Ni6AuZn5 [P2/m] | MACE-MPA-0 (machine-learned potential) | lowest zone-center optical phonon frequency (negative if imaginary): 58.14 1/cm